Computed values

* Ca2ZrO4 (Pbam, orthorhombic), (100) slab, d_slab = 14.2 Å: rVV10 E_vac − E_VBM 5.89 eV
* RhAl3S6 (R-3, rhombohedral), (11-20) slab, d_slab = 12.0 Å: HISS E_vac − E_VBM 7.50 eV